First-principles data

compound, space group, theory, computed widest band gap in the vicinity of the Fermi level [eV], computed HOMO-LUMO energy gap ΔE_HL [eV]
InGa₅AlSb₇, No. 8, HSE06, 0.779, 0.779